Simulation summary

According to r2SCAN on r2SCAN+rVV10 geometries, one N2 molecule in hydrogenated amorphous carbon (a-C:H) with 36% H (modelled as C96H54) (remark: not checked against measurements; the glass is a bond-switching model; for the intact gas, which may also react with the glass) has a solution energy E_sol at the lowest-energy site (gas-phase reference, negative = bound, median over 5 simulation cells) of -0.04 eV.